Simulation summary

r2SCAN gives the (110) face of ordered AgHg0.5Zn0.5Br2 (I-42m) a surface energy of 0.02 J/m2. r2SCAN gives the (21-31) face of intermetallic Y2Mn3Ni (R-3m) a surface energy of 1.42 J/m2. r²SCAN+D4 gives the (201) surface of Li2AuBi (Pnma) a surface energy of 0.58 J/m2. PBEsol predicts that the (001) face of manganese iron boride MnFe2B (Pnma) has a surface energy of 3.38 J/m2. r2SCAN predicts that the (10-10) surface of ScV2Re3C4 (P63/mmc) has a surface energy of 2.49 J/m2. r2SCAN gives the (10-11) face of CsAg(NO3)F (P-6m2) a surface energy of 0.25 J/m2. r2SCAN predicts that the (0001) face of cobalt nickel palladium hydride Co3Ni6Pd2H5 (P-3m1) has a surface energy of 1.20 J/m2. r2SCAN predicts that the (011) surface of TiNbAs2 (P21/m) has a surface energy of 1.31 J/m2.